Relaxed structures from a DFT study of a C vacancy near the interface of nitrided SiO2 on the polar faces of 4H-SiC

They can include metastable forms and reference structures, such as a clean host or a free molecule. Learned potentials proposed many of the starting structures, and made any amorphous part.

A periodic cell (C82H3N13O62Si122, charge -2), relaxed in r2SCAN:
282
Lattice="11.0972 0 0 -0.4268 11.089 0 -0.4669 -0.38 26.8402" pbc="T T T"
C 7.989 0.728 0.54
C 2.031 2.091 0.708
C 3.293 7.322 0.711
C 0.216 7.982 0.702
C 10.132 2.969 0.794
C 6.348 6.549 0.766
N 5.01 1.409 0.913
C 1.22 5.096 0.861
N 8.389 8.816 0.895
N 5.418 9.59 0.857
N 2.456 10.28 0.934
N 10.55 11.001 0.893
N 7.099 3.64 0.964
N 4.199 4.323 0.963
N 9.26 5.858 1.004
Si 9.732 1.161 1.315
Si 5.036 7.884 1.301
Si 10.058 9.324 1.321
Si 7.112 10.033 1.269
Si 1.583 0.355 1.372
Si 6.683 1.934 1.357
Si 3.764 2.624 1.366
Si 0.769 3.369 1.427
Si 8.781 4.168 1.44
Si 5.848 4.809 1.445
Si 2.948 5.548 1.442
Si 8.06 7.108 1.421
Si 2 8.588 1.356
Si 4.149 10.785 1.365
Si -0.151 6.285 1.484
C 1.587 0.422 3.244
C 9.68 1.163 3.2
C 6.715 1.886 3.238
C 3.719 2.63 3.244
C 5.001 7.802 3.206
C 1.996 8.541 3.248
C 10.142 9.28 3.229
C 7.137 10.057 3.188
C 4.156 10.757 3.235
C 0.749 3.375 3.279
C 8.835 4.12 3.297
C 5.862 4.861 3.301
C 2.884 5.598 3.301
C -0.112 6.327 3.325
C 7.992 7.09 3.288
Si 6.284 0.168 3.887
Si 3.308 0.903 3.882
Si 0.295 1.648 3.878
Si 8.411 2.383 3.897
Si 5.43 3.119 3.907
Si 2.454 3.856 3.926
Si 10.552 4.598 3.934
Si 7.562 5.36 3.934
Si 4.586 6.09 3.918
Si 1.597 6.827 3.932
Si 9.703 7.581 3.932
Si 6.707 8.326 3.876
Si 3.718 9.039 3.88
Si 0.738 9.802 3.921
Si 8.846 10.52 3.862
C 3.345 0.908 5.733
C 0.27 1.668 5.728
C 6.292 0.158 5.78
C 8.41 2.381 5.781
C 5.44 3.122 5.781
C 2.444 3.853 5.799
C 10.545 4.615 5.798
C 7.559 5.358 5.807
C 4.58 6.084 5.797
C 1.592 6.838 5.814
C 9.703 7.59 5.812
C 6.7 8.306 5.776
C 3.722 9.03 5.779
C 0.754 9.833 5.835
C 8.845 10.51 5.759
Si 9.693 1.142 6.405
Si 6.707 1.884 6.423
Si 3.734 2.609 6.431
Si 0.719 3.358 6.433
Si 8.835 4.113 6.414
Si 5.851 4.84 6.43
Si 2.869 5.579 6.426
Si -0.124 6.339 6.429
Si 7.99 7.081 6.432
Si 4.997 7.802 6.428
Si 7.143 10.021 6.418
Si 4.155 10.754 6.423
Si 1.629 0.556 6.458
Si 2.015 8.575 6.458
Si 10.147 9.322 6.45
C 9.629 1.125 8.274
C 6.698 1.866 8.307
C 3.7 2.529 8.277
C 0.684 3.308 8.273
C 8.802 4.109 8.282
C 5.821 4.81 8.313
C 2.863 5.556 8.295
C -0.126 6.329 8.302
C 7.985 7.062 8.321
C 4.995 7.768 8.316
C 2.018 8.568 8.346
C 10.161 9.322 8.335
C 7.151 9.988 8.309
C 4.217 10.701 8.312
Si 1.899 1.453 8.702
Si 10.078 2.843 8.846
Si 7.973 0.634 8.93
Si 4.986 1.355 8.918
Si 7.114 3.59 8.927
Si 4.09 4.252 8.926
Si 1.149 5.035 8.872
Si 9.27 5.814 8.928
Si 6.266 6.533 8.942
Si 8.448 8.796 8.949
Si 5.448 9.481 8.947
Si -0.082 0.022 9.007
Si 3.279 7.285 8.96
Si 0.311 8.058 8.963
Si 2.477 10.343 9.027
C 2.021 1.948 10.683
C 10.069 2.806 10.708
C 1.16 5.062 10.742
C 7.976 0.613 10.839
C 4.993 1.325 10.831
C 7.128 3.574 10.829
C 4.126 4.277 10.846
C 9.268 5.782 10.835
C 6.269 6.515 10.843
C 8.413 8.754 10.849
C -0.148 -0.132 10.923
C 3.279 7.235 10.872
C 0.285 8.001 10.88
C 5.423 9.455 10.858
C 2.449 10.173 10.951
Si 0.75 3.249 11.079
Si 6.687 1.846 11.437
Si 3.664 2.525 11.405
Si 8.863 4.036 11.421
Si 7.985 7.021 11.436
Si 1.582 0.345 11.527
Si 9.693 1.12 11.453
Si 5.844 4.785 11.461
Si 2.836 5.497 11.468
Si -0.114 6.245 11.471
Si 4.983 7.725 11.49
Si 1.995 8.46 11.513
Si 10.109 9.255 11.502
Si 7.122 9.979 11.461
Si 4.148 10.691 11.486
C 0.744 3.274 12.83
C 6.68 1.858 13.319
C 7.995 7.027 13.312
C 9.715 1.151 13.361
C 3.68 2.566 13.357
C 8.898 4.024 13.351
C 5.896 4.8 13.39
C 2.823 5.466 13.425
C -0.127 6.217 13.443
C 4.968 7.694 13.423
C 1.966 8.442 13.411
C 10.11 9.273 13.424
C 7.114 9.984 13.361
C 4.146 10.682 13.389
C 1.587 0.374 13.541
Si 0.358 1.806 13.892
Si 8.402 2.339 13.931
Si 2.211 3.694 13.858
Si -0.366 4.341 13.858
Si 7.657 5.297 13.919
Si 3.686 8.952 13.947
Si 6.258 0.135 13.96
Si 3.329 0.856 14.021
Si 5.406 3.095 13.971
Si 4.548 5.934 14.043
Si 9.678 7.542 13.964
Si 6.698 8.235 13.977
Si 8.808 10.529 13.96
Si 1.566 6.688 14.086
Si 0.716 9.708 14.095
C 0.732 3.282 15.165
O 7.945 5.41 15.547
H 6.712 8.224 15.461
O 8.38 2.188 15.582
O 3.496 8.898 15.581
O 8.557 10.722 15.607
N 6.308 0.392 15.715
O 3.64 0.949 15.657
O 4.555 5.671 15.699
N 9.514 7.723 15.69
N 5.367 3.087 15.751
N 1.627 6.748 15.885
N 0.737 9.387 15.857
Si 7.928 0.746 16.198
Si 5.061 1.45 16.295
H 0.709 3.271 16.255
Si 2.135 8.392 16.3
Si 8.985 6.269 16.436
Si 5.004 4.478 16.718
O 10.35 5.395 16.745
Si -0.621 8.726 16.716
Si 0.607 6.215 17.193
O 6.104 5.147 17.732
O 7.934 0.866 17.785
O 3.902 3.922 17.827
O 8.223 6.727 17.764
O 0.025 7.64 17.758
O 2.592 8.383 17.837
O 4.918 1.513 17.923
O 9.748 9.637 17.852
Si 6.867 6.325 18.523
O 1.159 5.626 18.634
Si 3.994 2.582 18.743
O 5.962 7.664 18.693
O 0.284 0.616 18.812
O 2.514 1.97 18.961
Si 10.006 10.443 19.218
Si 7.628 0.379 19.277
O 6.035 10.332 19.328
Si 2.472 8.833 19.362
O 2.082 10.403 19.385
Si 1.722 0.719 19.557
Si 5.541 8.827 19.739
O 9.008 -0.247 19.804
O 7.419 5.805 19.949
Si 0.675 6.369 20.03
O 3.953 8.764 20.002
O 7.408 1.726 20.144
O 10.131 6.218 20.127
O 1.435 7.825 20.112
O 4.609 2.813 20.216
O -0.381 9.794 20.567
Si 8.794 5.522 20.756
O 8.921 3.893 20.867
O 6.233 8.445 21.144
O 1.404 0.861 21.156
Si 7.911 2.709 21.341
O 1.174 5.654 21.405
Si 5.116 2.627 21.734
Si 0.202 10.673 21.826
O 6.539 3.392 21.895
O 5.43 1.084 22.144
O 8.566 6.14 22.224
O 7.588 10.432 22.16
O 8.644 1.841 22.499
Si 6.599 9.211 22.502
O 3.978 3.14 22.745
O 10.516 0.047 22.767
O 1.26 9.918 22.795
Si 8.962 0.333 23.006
Si 1.282 5.8 23.008
O 5.299 9.82 23.236
O 2.332 6.946 23.445
Si 5.279 0.252 23.527
Si 7.729 6.618 23.5
O 7.331 8.171 23.452
O 1.831 4.394 23.557
O 6.399 5.711 23.67
O -0.108 6.147 23.742
O 3.717 0.246 23.854
Si 3.185 3.679 24.04
Si 2.033 10.38 24.154
O 8.617 0.015 24.569
O 4.585 7.333 24.654
O 6.147 0.881 24.758
O 4.204 4.696 24.774
Si 5.295 5.883 24.833
O 8.636 6.558 24.813
Si 2.991 7.545 24.79
O 2.581 9.084 24.918
O 1.499 0.157 25.108
O 2.651 2.543 25.055
Si 10.124 6.073 25.116
O -0.052 2.184 25.198
O 8.278 2.375 25.332
O 9.974 4.486 25.449
Si 7.603 0.878 25.522
Si 1.421 1.674 25.687
Si 9.735 2.929 25.826
O 2.542 6.735 26.124
O -0.288 7.177 26.122
O 6.126 5.911 26.206
H 0.802 4.733 26.611

A periodic cell (C82H3N13O62Si122, charge -1, net moment 1 μB), relaxed in r2SCAN:
282
Lattice="11.0972 0 0 -0.4268 11.089 0 -0.4669 -0.38 26.8402" pbc="T T T"
C 7.992 0.728 0.545
C 2.033 2.09 0.715
C 3.293 7.324 0.715
C 0.216 7.982 0.707
C 10.134 2.968 0.798
C 6.35 6.549 0.766
N 5.013 1.408 0.921
C 1.222 5.094 0.864
N 8.393 8.818 0.907
N 5.419 9.593 0.867
N 2.457 10.281 0.946
N 10.553 11.001 0.904
N 7.101 3.639 0.97
N 4.2 4.322 0.97
N 9.26 5.856 1.011
Si 9.734 1.162 1.316
Si 5.036 7.885 1.298
Si 10.063 9.324 1.327
Si 7.115 10.035 1.271
Si 1.585 0.355 1.375
Si 6.687 1.932 1.357
Si 3.766 2.623 1.365
Si 0.77 3.367 1.426
Si 8.783 4.166 1.438
Si 5.85 4.809 1.442
Si 2.95 5.549 1.438
Si 8.061 7.108 1.42
Si 1.998 8.59 1.361
Si 4.15 10.786 1.368
Si -0.15 6.284 1.481
C 9.686 1.161 3.209
C 6.718 1.883 3.243
C 5.001 7.804 3.209
C 10.148 9.282 3.245
C 7.138 10.057 3.195
C 4.154 10.759 3.245
C 1.59 0.423 3.255
C 3.723 2.63 3.251
C 0.752 3.374 3.284
C 8.837 4.117 3.3
C 5.865 4.862 3.302
C 2.887 5.601 3.301
C -0.111 6.325 3.326
C 7.993 7.09 3.29
C 1.992 8.545 3.263
Si 6.283 0.167 3.889
Si 3.306 0.905 3.887
Si 0.3 1.646 3.88
Si 8.415 2.379 3.897
Si 5.438 3.12 3.9
Si 2.459 3.861 3.916
Si 10.552 4.597 3.926
Si 7.566 5.359 3.93
Si 4.59 6.092 3.914
Si 1.597 6.827 3.929
Si 9.704 7.578 3.928
Si 6.708 8.325 3.874
Si 3.718 9.038 3.883
Si 0.74 9.812 3.941
Si 8.846 10.518 3.866
C 3.343 0.919 5.75
C 0.277 1.673 5.742
C 6.284 0.154 5.788
C 8.417 2.371 5.787
C 5.455 3.126 5.779
C 2.45 3.86 5.794
C 10.545 4.614 5.796
C 7.567 5.353 5.806
C 4.584 6.085 5.797
C 1.59 6.836 5.813
C 9.705 7.583 5.81
C 6.701 8.302 5.778
C 3.718 9.029 5.785
C 8.844 10.505 5.767
C 0.758 9.857 5.885
Si 9.701 1.131 6.405
Si 6.714 1.876 6.42
Si 3.755 2.628 6.402
Si 0.721 3.373 6.4
Si 8.837 4.104 6.409
Si 5.861 4.845 6.425
Si 2.876 5.587 6.42
Si -0.124 6.335 6.423
Si 7.991 7.076 6.429
Si 4.997 7.803 6.427
Si 7.137 10.016 6.418
Si 4.142 10.753 6.424
Si 1.639 0.608 6.504
Si 2.013 8.566 6.462
Si 10.139 9.308 6.452
C 9.694 1.088 8.28
C 6.707 1.852 8.306
C 3.739 2.586 8.268
C 0.716 3.322 8.267
C 8.82 4.084 8.279
C 5.841 4.815 8.31
C 2.875 5.552 8.294
C -0.133 6.3 8.296
C 7.978 7.041 8.319
C 4.99 7.77 8.317
C 2.006 8.503 8.347
C 10.119 9.249 8.333
C 7.127 9.985 8.31
C 4.13 10.715 8.318
Si 1.986 1.866 8.638
Si 7.996 0.617 8.933
Si 4.989 1.349 8.924
Si 10.089 2.819 8.853
Si 7.124 3.581 8.929
Si 4.127 4.296 8.934
Si 1.163 5.062 8.882
Si 9.266 5.795 8.931
Si 6.268 6.535 8.944
Si 5.409 9.489 8.95
Si -0.044 -0.126 8.995
Si 3.284 7.27 8.965
Si 0.293 8.012 8.963
Si 8.415 8.767 8.953
Si 2.363 10.253 9.027
C 2.018 1.965 10.631
C 10.074 2.803 10.706
C 1.162 5.065 10.744
C 7.981 0.608 10.835
C 4.991 1.328 10.825
C 7.131 3.571 10.827
C 4.133 4.286 10.846
C 9.267 5.776 10.836
C 6.268 6.516 10.844
C 8.406 8.749 10.849
C -0.138 -0.141 10.901
C 3.278 7.234 10.873
C 0.279 7.989 10.877
C 5.413 9.457 10.855
C 2.434 10.175 10.934
Si 0.741 3.265 11.09
Si 9.698 1.113 11.445
Si 6.691 1.844 11.436
Si 3.676 2.539 11.403
Si 8.862 4.033 11.425
Si 7.984 7.017 11.441
Si 1.579 0.346 11.503
Si 5.852 4.788 11.469
Si 2.839 5.501 11.481
Si -0.12 6.241 11.481
Si 4.982 7.725 11.495
Si 1.987 8.454 11.513
Si 10.106 9.244 11.499
Si 7.117 9.974 11.461
Si 4.141 10.691 11.478
C 0.752 3.267 12.831
C 9.718 1.144 13.348
C 6.68 1.854 13.312
C 3.678 2.565 13.342
C 8.901 4.018 13.349
C 7.995 7.024 13.312
C 5.899 4.799 13.39
C 2.824 5.465 13.427
C -0.127 6.212 13.443
C 4.968 7.693 13.422
C 1.965 8.441 13.402
C 10.109 9.272 13.414
C 7.11 9.98 13.356
C 4.141 10.681 13.374
C 1.589 0.378 13.511
Si 0.359 1.8 13.888
Si 8.403 2.332 13.927
Si 2.214 3.692 13.862
Si -0.365 4.337 13.861
Si 7.661 5.294 13.924
Si 3.684 8.951 13.943
Si 6.255 0.132 13.956
Si 3.329 0.854 14.009
Si 5.41 3.094 13.971
Si 4.55 5.933 14.048
Si 9.677 7.541 13.967
Si 6.697 8.233 13.979
Si 8.804 10.525 13.957
Si 1.565 6.688 14.091
Si 0.716 9.707 14.086
C 0.733 3.273 15.163
O 7.952 5.409 15.546
H 6.711 8.224 15.462
O 3.634 0.95 15.64
O 8.381 2.179 15.573
O 3.493 8.905 15.573
O 8.552 10.718 15.599
N 6.301 0.391 15.706
N 5.36 3.085 15.743
O 4.555 5.669 15.698
N 9.511 7.729 15.686
N 0.738 9.392 15.843
N 1.628 6.752 15.88
Si 7.923 0.741 16.198
Si 5.054 1.448 16.293
H 0.708 3.261 16.252
Si 2.135 8.397 16.3
Si 8.986 6.275 16.44
Si 5.005 4.478 16.723
O 10.354 5.402 16.736
Si -0.621 8.736 16.713
Si 0.609 6.22 17.195
O 6.109 5.149 17.726
O 0.027 7.649 17.747
O 7.925 0.863 17.781
O 3.903 3.92 17.825
O 8.218 6.736 17.76
O 2.594 8.379 17.833
O 9.756 9.652 17.844
O 4.908 1.51 17.915
Si 6.864 6.33 18.526
O 1.159 5.631 18.633
Si 3.987 2.579 18.744
O 5.951 7.663 18.694
O 0.267 0.632 18.825
O 2.505 1.972 18.95
Si 10.001 10.448 19.221
Si 7.618 0.375 19.277
O 6.02 10.334 19.32
Si 2.464 8.837 19.358
O 2.063 10.404 19.356
Si 1.714 0.724 19.555
Si 5.531 8.83 19.739
O 8.993 -0.265 19.796
O 7.42 5.81 19.949
Si 0.674 6.37 20.035
O 3.942 8.772 20.001
O 7.406 1.723 20.142
O 10.131 6.215 20.124
O 1.427 7.83 20.106
O 4.602 2.803 20.216
O -0.384 9.8 20.569
Si 8.794 5.519 20.756
O 8.918 3.89 20.859
O 6.225 8.451 21.143
O 1.418 0.856 21.157
Si 7.907 2.709 21.337
O 1.176 5.658 21.409
Si 5.113 2.626 21.736
Si 0.203 10.675 21.828
O 6.535 3.394 21.887
O 5.43 1.086 22.152
O 8.569 6.129 22.228
O 7.589 10.434 22.161
O 8.636 1.845 22.501
Si 6.599 9.213 22.502
O 3.978 3.141 22.75
O 10.518 0.062 22.764
O 1.255 9.917 22.802
Si 8.962 0.337 23.004
Si 1.286 5.801 23.011
O 5.303 9.82 23.246
O 7.334 8.17 23.446
Si 5.278 0.251 23.533
Si 7.729 6.617 23.499
O 2.34 6.942 23.452
O 1.829 4.394 23.563
O 6.397 5.713 23.673
O -0.102 6.153 23.749
O 3.715 0.244 23.861
Si 3.185 3.68 24.043
Si 2.032 10.379 24.158
O 8.62 0.02 24.57
O 4.587 7.335 24.68
O 6.144 0.881 24.769
O 4.201 4.699 24.782
Si 5.296 5.883 24.836
O 8.635 6.561 24.815
Si 2.991 7.547 24.797
O 2.577 9.084 24.928
O 1.5 0.155 25.119
O 2.655 2.546 25.064
Si 10.123 6.078 25.115
O -0.049 2.187 25.205
O 8.276 2.379 25.341
Si 7.603 0.88 25.518
O 9.974 4.491 25.459
Si 1.425 1.675 25.686
Si 9.736 2.932 25.825
O 2.532 6.739 26.133
O -0.292 7.179 26.131
O 6.131 5.901 26.21
H 0.802 4.729 26.614

A periodic cell (C82H3N13O62Si122), relaxed in r2SCAN:
282
Lattice="11.0972 0 0 -0.4268 11.089 0 -0.4669 -0.38 26.8402" pbc="T T T"
C 8.01 0.688 0.558
C 2.046 2.043 0.722
C 3.305 7.269 0.691
C 0.228 7.929 0.688
C 10.149 2.924 0.811
C 6.36 6.498 0.756
N 5.028 1.363 0.925
C 1.232 5.034 0.88
N 8.396 8.768 0.886
N 5.43 9.548 0.862
N 2.471 10.232 0.941
N 10.564 10.956 0.905
N 7.115 3.593 0.977
N 4.215 4.268 0.97
N 9.268 5.806 1.01
Si 9.755 1.121 1.328
Si 5.049 7.835 1.277
Si 2.015 8.531 1.327
Si 10.066 9.271 1.298
Si 7.128 9.99 1.255
Si 1.598 0.307 1.364
Si 6.702 1.889 1.359
Si 3.779 2.574 1.363
Si 0.781 3.307 1.449
Si 8.795 4.12 1.442
Si 5.862 4.761 1.439
Si 2.964 5.495 1.427
Si 8.069 7.06 1.406
Si 4.164 10.74 1.356
Si -0.141 6.231 1.472
C 9.718 1.12 3.243
C 6.733 1.845 3.249
C 5.016 7.754 3.194
C 2.017 8.472 3.222
C 10.146 9.223 3.211
C 7.156 10.013 3.184
C 4.172 10.713 3.24
C 1.608 0.354 3.254
C 3.733 2.576 3.256
C 0.763 3.302 3.323
C 8.848 4.074 3.308
C 5.874 4.812 3.306
C 2.902 5.541 3.293
C -0.104 6.268 3.323
C 8.001 7.043 3.282
Si 6.306 0.126 3.871
Si 3.32 0.849 3.876
Si 0.345 1.563 3.936
Si 8.431 2.34 3.902
Si 5.442 3.074 3.906
Si 2.472 3.809 3.922
Si 10.563 4.542 3.936
Si 7.572 5.317 3.928
Si 4.6 6.046 3.905
Si 1.61 6.761 3.901
Si 9.71 7.527 3.913
Si 6.72 8.284 3.859
Si 3.734 8.986 3.854
Si 0.748 9.713 3.862
Si 8.862 10.473 3.855
C 0.759 9.682 5.749
C 6.32 0.128 5.767
C 3.359 0.851 5.754
C 8.437 2.344 5.794
C 5.438 3.081 5.799
C 2.458 3.811 5.804
C 10.56 4.549 5.813
C 7.564 5.322 5.81
C 4.589 6.05 5.792
C 1.602 6.753 5.786
C 9.706 7.539 5.805
C 6.712 8.277 5.769
C 3.734 8.986 5.761
C 8.865 10.474 5.762
C 0.379 1.536 5.88
Si 9.715 1.099 6.421
Si 6.721 1.853 6.418
Si 3.724 2.57 6.417
Si 0.75 3.314 6.434
Si 8.838 4.083 6.415
Si 5.855 4.813 6.424
Si 2.886 5.539 6.414
Si -0.117 6.294 6.414
Si 7.994 7.052 6.422
Si 5.012 7.771 6.41
Si 2.031 8.464 6.396
Si 10.153 9.27 6.42
Si 7.158 9.992 6.405
Si 4.199 10.712 6.385
Si 1.749 0.229 6.459
C 9.632 1.156 8.29
C 6.673 1.875 8.308
C 3.622 2.523 8.296
C 0.683 3.381 8.306
C 8.794 4.123 8.287
C 5.814 4.811 8.313
C 2.867 5.55 8.294
C -0.143 6.341 8.29
C 7.992 7.08 8.315
C 4.999 7.773 8.302
C 2.02 8.469 8.288
C 10.197 9.375 8.316
C 7.142 10.006 8.301
C 4.195 10.717 8.276
Si 2.446 10.234 8.739
Si 7.954 0.648 8.944
Si 4.962 1.361 8.93
Si 10.044 2.884 8.878
Si 7.104 3.603 8.939
Si 4.093 4.29 8.949
Si 1.146 5.122 8.899
Si 9.258 5.833 8.936
Si 6.269 6.551 8.943
Si 0.3 8.061 8.945
Si 8.449 8.825 8.943
Si 5.438 9.486 8.94
Si -0.098 0.102 9.02
Si 1.826 2.022 8.952
Si 3.298 7.267 8.951
C 10.059 2.861 10.73
C 7.962 0.655 10.84
C 4.969 1.384 10.824
C 2.01 2.091 10.79
C 7.117 3.614 10.835
C 1.145 5.13 10.76
C 9.255 5.822 10.84
C 6.261 6.559 10.839
C 8.404 8.803 10.835
C 5.397 9.498 10.838
C 2.376 10.275 10.764
C -0.149 -0.063 10.898
C 4.122 4.337 10.857
C 3.267 7.287 10.855
C 0.26 8.043 10.852
Si 0.7 3.365 11.172
Si 6.673 1.891 11.445
Si 7.974 7.069 11.439
Si 1.966 8.53 11.447
Si 4.105 10.745 11.42
Si 1.563 0.414 11.515
Si 9.673 1.176 11.468
Si 3.682 2.614 11.468
Si 8.841 4.089 11.451
Si 5.843 4.837 11.48
Si 2.827 5.559 11.492
Si -0.139 6.303 11.492
Si 4.971 7.767 11.491
Si 10.099 9.303 11.487
Si 7.1 10.019 11.457
C 0.708 3.354 12.895
C 6.659 1.904 13.315
C 7.979 7.08 13.306
C 1.951 8.517 13.347
C 7.089 10.028 13.344
C 4.106 10.73 13.325
C 9.698 1.198 13.361
C 3.667 2.629 13.378
C 8.877 4.073 13.374
C 5.882 4.851 13.398
C 2.808 5.524 13.431
C -0.148 6.277 13.449
C 4.95 7.741 13.414
C 10.093 9.331 13.397
C 1.573 0.434 13.502
Si 6.228 0.177 13.938
Si 0.338 1.86 13.915
Si 8.377 2.382 13.946
Si 2.194 3.757 13.902
Si -0.396 4.408 13.921
Si 7.639 5.355 13.934
Si 3.663 9.005 13.916
Si 3.313 0.904 14.007
Si 5.399 3.146 13.996
Si 9.657 7.605 13.967
Si 6.677 8.284 13.976
Si 8.783 10.572 13.955
Si 4.533 5.983 14.063
Si 1.551 6.759 14.074
Si 0.701 9.763 14.073
C 0.721 3.321 15.214
O 7.93 5.482 15.55
H 6.688 8.277 15.457
O 3.47 8.967 15.542
O 3.62 0.978 15.633
O 8.352 2.207 15.586
O 8.53 10.75 15.592
N 6.274 0.417 15.686
O 4.536 5.695 15.706
N 9.488 7.8 15.68
N 5.355 3.117 15.758
N 0.726 9.447 15.822
N 1.622 6.821 15.856
Si 7.893 0.761 16.201
Si 5.037 1.475 16.295
H 0.71 3.294 16.303
Si 2.126 8.46 16.295
Si 8.972 6.344 16.441
Si 5 4.509 16.741
O 10.346 5.467 16.699
Si -0.63 8.796 16.705
Si 0.604 6.276 17.173
O 6.12 5.182 17.716
O 0.025 7.703 17.727
O 7.886 0.862 17.781
O 8.219 6.788 17.77
O 2.594 8.439 17.821
O 9.758 9.711 17.837
O 4.893 1.522 17.913
O 3.914 3.944 17.85
Si 6.871 6.352 18.537
O 1.158 5.668 18.596
O 5.948 7.674 18.712
O 0.275 0.669 18.844
Si 3.994 2.597 18.764
O 2.509 2.003 18.979
Si 10.007 10.484 19.23
Si 7.61 0.383 19.289
O 6.019 10.338 19.349
Si 2.462 8.862 19.36
O 2.068 10.43 19.373
Si 1.72 0.751 19.58
O 8.997 -0.235 19.799
Si 5.526 8.834 19.763
O 7.435 5.8 19.941
Si 0.683 6.377 20.02
O 3.936 8.778 20.008
O 7.403 1.735 20.147
O 10.142 6.209 20.113
O 1.424 7.842 20.089
O 4.631 2.796 20.227
O -0.38 9.817 20.566
Si 8.808 5.513 20.753
O 8.931 3.884 20.87
O 1.423 0.866 21.184
O 6.215 8.439 21.164
Si 7.92 2.704 21.35
O 1.198 5.651 21.382
Si 5.135 2.604 21.748
Si 0.215 10.673 21.837
O 6.551 3.381 21.915
O 5.453 1.063 22.167
O 8.581 6.132 22.219
O 7.609 10.406 22.165
O 8.65 1.825 22.503
Si 6.613 9.194 22.52
O 10.534 0.043 22.786
O 3.988 3.101 22.756
O 1.27 9.9 22.797
Si 8.975 0.318 23.007
Si 1.302 5.77 22.988
O 5.327 9.804 23.277
O 2.36 6.906 23.438
Si 5.292 0.233 23.549
O 1.838 4.359 23.537
Si 7.74 6.595 23.496
O 7.347 8.148 23.465
O 6.407 5.689 23.665
O -0.088 6.114 23.728
O 3.729 0.216 23.876
Si 3.189 3.65 24.038
Si 2.047 10.345 24.158
O 8.626 -0.001 24.574
O 4.602 7.304 24.694
O 6.149 0.866 24.794
O 4.205 4.669 24.777
Si 5.307 5.846 24.829
O 8.648 6.509 24.811
Si 3.004 7.507 24.785
O 2.582 9.042 24.925
O 1.519 0.115 25.131
O 2.653 2.525 25.071
Si 10.141 6.033 25.094
O -0.043 2.138 25.215
O 8.286 2.356 25.36
Si 7.614 0.856 25.523
O 10.005 4.452 25.466
Si 1.436 1.637 25.686
Si 9.752 2.896 25.832
O 2.54 6.683 26.114
O -0.273 7.126 26.118
O 6.144 5.842 26.206
H 0.8 4.645 26.63
